{"formula": "MgAg3Ga3 intermetallic", "sg": "#148", "xc": "DFT-PBEsol", "unit-cell parameter a [Å]": 7.657, "c [Å]": 15.54}
{"formula": "SbTe5", "sg": "#10", "case": "neutral Te-on-Sb antisite, 48-atom simulation cell, Sb-rich chemical potentials", "xc": "PET-MAD-S 1.6 (machine-learned potential)", "formation energy E_f [eV]": 0.27}
{"formula": "BrF4K", "sg": "#140", "case": "F-site Cl, on 1 of 16 sublattice sites", "xc": "SCAN0", "computed widest band gap in the vicinity of the Fermi level [eV]": 5.806, "computed energy of the lowest unoccupied state relative to the highest occupied state [eV]": 5.806}
{"formula": "AgCu2Ga2", "sg": "P4/mbm", "case": "Pt substituting for Cu, 1 in 12", "xc": "PET-OMAD-S (machine-learned potential)", "substitution energy [eV]": -1.18}
{"formula": "L21 Au2HfIn", "case": "In-site Cd, on 1 of 8 sublattice sites", "xc": "SCAN+rVV10", "remark": "doubtful: it includes the strain energy of another functional's geometry", "substitution energy [eV]": -0.24}
{"formula": "Zr6AuGa intermetallic", "sg": "#200", "case": "Ga-site Al, on 1 of 4 sublattice sites", "xc": "DFT-HSE06", "substitution energy [eV]": 0.28}
{"formula": "chalcopyrite AgGaSe2", "xc": "WC", "remark": "doubtful: the gap is so narrow that the bands may be crossed or inverted", "computed bandgap energy [eV]": 0.14, "experiment": "band gap 1.83 eV (direct)"}
{"formula": "η-N2Ti3", "case": "N-site O, on 1 of 14 sublattice sites", "xc": "DFT-HSE06", "remark": "doubtful: it includes the strain energy of another functional's geometry", "substitution energy [eV]": -1.25}
{"formula": "Pb6S2SeTe3", "sg": "#5", "xc": "DFT-PBEsol", "remark": "doubtful: the cell and its end members may not have kept one structure", "ΔH_mix relative to Pb3SSe2 (C2/m) and Pb3STe2 (C2/m) [meV per atom]": 5.704}
{"formula": "hafnium zirconium platinum sulfide (HfZrPt2S8)", "sg": "#10", "xc": "r2SCAN+D3(BJ)", "V/N [A^3/atom]": 20.5}
{"formula": "AgP2F12", "sg": "P-1", "xc": "rVV10", "lowest optical phonon frequency at Γ (imaginary shown as negative) [cm-1]": 56.11}
{"formula": "wurtsalt N2ZnZr", "xc": "AM05", "computed widest band gap in the vicinity of the Fermi level [eV]": 2.100, "computed energy of the lowest unoccupied state relative to the highest occupied state [eV]": 2.100}